We ran PBEsol on rescaled r2SCAN geometries on (111) cleavage with As replacing Cu atoms at the fracture plane in copper [Fm-3m, No. 225] (4.52 As per nm² or 1 per 4 primitive cells of the plane, neutral cell, cut between atomic planes 2.06 Å apart) (remark: the same calculation in r2SCAN missed its lab check) and found that its change in relaxed cleavage energy per arsenic atom (energy of segregation from the crystal to the cleaved surface, negative means embrittlement) is -1.15 eV and its relative change in relaxed cleavage energy compared with the pristine crystal is -25.4 %.